| Compound | Symmetry | Method | Result |
|---|---|---|---|
| BaCd2Sb2 | Fmmm, #69 | SCAN | density of states within about 0.4 eV of the Fermi energy 0.090 states/eV per atom |
| zirconium disulphide | P63mc, #186 | r2SCAN+rVV10 | mean atomic volume 23.1 A^3/atom |